## Si3CGe2 (space group No. 156)
r2SCAN results
DOS within ~0.4 eV of EF: 0.110 states/eV per atom